Calculated properties

We ran r2SCAN+rVV10//rev-vdW-DF2 on the reaction H2* + I* → HI* + H* on Sc/Si-terminated ScSi(010) (axes c < a < b) (remark: not checked against measurements) and found that its reaction energy E_rxn, non-interacting separate adsorbates is 2.01 eV.
We ran rev-vdW-DF2 on the reaction AlH2(dmap)* → AlH2* + dmap* on Al/Cu-terminated θ-CuAl2(101) (dmap: 1-dimethylamino-2-propoxide) (remark: this method puts whole depositions too far uphill; a bond is so stretched that an adsorbate may be little more than its pieces) and found that its reaction energy E_rxn, non-interacting separate adsorbates is 0.34 eV.
We ran r2SCAN+rVV10 on the reaction B-O + H2 → B-H + H-O of one molecule with one B-O bond in BSG (Si30B8O72, B:Si = 4:15) (one representative bond, r = 1.36 Å, attacked atom B (neighbors O ×3), leaving atom O (neighbors B ×1, Si ×1, bond angle 125°)) (remark: this method missed its lab check on reaction energies; the glass is a bond-switching model; the attacked bond doesn't fully break) and found that its net reaction energy E_rxn (reference: molecule in vacuum and empty glass matrix, negative values favorable) is 0.90 eV.
When the reaction cyclo[C(CH2CH3)(SiH)CHCHCHCH]* → cyclo[C(CH2CH3)(Si)CHCHCHCH]* + H* on Co/Si-terminated CoSi2(110) is calculated with r2SCAN+rVV10//rev-vdW-DF2 (remark: not checked against measurements), the reaction energy E_rxn, non-interacting separate adsorbates is -0.23 eV.
We ran rev-vdW-DF2 on SiH3CH3* splitting into CH3* and SiH3* on the (112) facet of tetragonal MoSi2, Si-terminated, with 4.0 N(CH3)2 per nm² preadsorbed (supercell area of 1.24 nm²) (remark: not checked against measurements; an adsorbed state may be short-lived) and found that its reaction energy E_rxn, non-interacting separate adsorbates is -0.19 eV.
We ran r2SCAN+rVV10//rev-vdW-DF2 on the decomposition of surface-bound CH3CH2I to surface-bound CH3CHI and H on Mo(110) with 10.7 coadsorbed O atoms per nm² (supercell area of 1.12 nm²) (remark: not checked against measurements; the layer rearranges into a higher form than its reference, and a lower one may exist; an adsorbed state may be short-lived; the layer rearranges into a lower form than its reference; the layer has a lower arrangement that the search missed) and found that its reaction energy E_rxn, non-interacting separate adsorbates is 0.22 eV.
We ran HSE06-D3(BJ)//r2SCAN+rVV10 on the reaction O-SiH2(NEt2)* + OH → O-SiH2(OH)* + NEt2 (ligand's substitution by a radical; following O-H* + SiH2(NEt2)2 → O-SiH2(NEt2)* + HNEt2; the grafted Si is bonded to one O of the surface) on α-cristobalite SiO2(101) with 4.9 single silanols per nm² (1.63 nm² cell) (remark: not checked against measurements) and found that its reaction energy from separated reactants to separated products is -1.22 eV, its reaction energy from separated reactants to separated products, best site found is -1.51 eV, its energy of reaction from isolated reactants to adsorbed products, before any product desorbs is -2.01 eV and its ΔE_des of the gaseous product is 0.79 eV.
When the reaction SiCl3* → SiCl2* + Cl* (further dissociation; following Si2Cl6 → SiCl3* + SiCl3*; the grafted Si is bonded to one O of the surface; SiCl3 = trichlorosilyl) on bare monoclinic ZrO2(-111) (1.33 nm² cell) is calculated with RPBE//r2SCAN+rVV10 (remark: not checked against measurements), the energy of the products relative to the reactants is 0.30 eV and the reaction energy for forming the product at the most favourable site found is 0.08 eV.